Formula  System  Method  Remark  W Bader charge (ground state) [e]  Bader charge on W in the core-hole state, including the charge of the hole [e]  Full span of initial-state W 4f7/2 XPS shifts within the set of like atoms (highest − lowest) [eV]
pristine tungsten (110) substrate  surface W atom (bonded to 10 W, and to C of the adsorbate; 0.1 Å above the adsorbate-free surface's top heavy atom; one of 3 alike) beside reacted AlMe2(OiPr) (split into C4H10AlO (on W) and CH3 (on W)), adsorbate coverage of 0.88 per nm²  r2SCAN on r2SCAN+rVV10 geometries  other products may be lower  0.11  -0.46  0.17